Computed values

Compound & Space group & Case & Functional & Remark & Result \\
\hline
CoBiSe & Pmn2$_1$ & with the lattice vectors of CoBiTe & LDA & - & density of states within about 0.2 eV of the Fermi level 0.554 states/eV per atom \\
Ga5P2AsSb2 & I-4m2 & - & r2SCAN & - & volume 24.0 Å³/atom \\
IrNiCu & P3m1 & - & MACE-MPA-0 (machine-learned potential) & - & lowest optical phonon at the zone centre (negative if imaginary) 96.15 cm⁻¹ \\
Pt$_3$Ni$_2$Au & P4/mmm & - & PBEsol+SOC & - & net moment 0.30 μB/atom \\
Nb$_2$VW & Fm$\bar{3}$m & - & optPBE-vdW & - & density of states within about 0.2 eV of the Fermi level 1.316 states/eV per atom; mean Fermi velocity 4.859 10⁵ m/s \\
PbZn$_3$Se$_2$Te$_2$ & R3m & with the lattice vectors of HgZn$_3$Se$_2$Te$_2$ & HSEsol & - & theoretical band gap 1.15 eV \\
ordered Hg$_{0.5}$Zn$_{0.5}$S$_{0.25}$Te$_{0.75}$ & Pm & 2 GPa & r2SCAN & - & lattice constant a 7.403 Å; lattice constant b 4.283 Å; lattice constant c 7.556 Å; density 6.934 g/cm³; mean distance to the nearest neighbour 2.554 Å; shortest distance from S to its first shell of neighbours 2.386 Å \\
Ba2AuP & R3m & - & MACE-MPA-0 (machine-learned potential) & - & volume 37.1 Å³/atom \\
TiPt$_3$In$_2$ & P4/mmm & with the lattice vectors of TiRh$_3$In$_2$ & HSE06 & - & density of states within about 0.2 eV of the Fermi level 0.343 states/eV per atom \\
half-Heusler TiPtGe & F$\bar{4}$3m & under uniaxial strain of +1% in the [111] direction & revPBE0 & - & theoretical smallest direct gap 3.217 eV \\
Ga$_2$AlSb$_3$ & P6$_3$mc & - & PBEsol & - & volume 28.7 Å³/atom \\
ScTlSe$_2$ & P6$_3$/mmc & with the lattice vectors of YTlSe$_2$ & r2SCAN & - & mean distance to the nearest neighbour 2.960 Å; mean distance from the Sc site to its 6 nearest neighbours 2.807 Å \\
ordered Ba$_{0.5}$Sr$_{0.5}$I$_{0.5}$Cl$_{1.5}$ & R3m & - & r2SCAN & doubtful: the cell and its end members may not have kept one structure & energy of mixing from BaSrCl4 and BaSrI4 in the R-3m structure 13.90 meV/atom \\
HfPt$_4$Se$_9$Te & P3m1 & - & PET-MAD-S 1.6 (machine-learned potential) & doubtful: it includes the strain energy of another functional's geometry & energy of formation -0.62 eV/atom \\
Li2PbGeS4 & I-42m & on the lattice of Li2PbGeSe4 & PBEsol & - & theoretical smallest direct gap 2.215 eV \\
RhCuTe4 & P2/m & - & PBEsol & - & volume 23.7 Å³/atom \\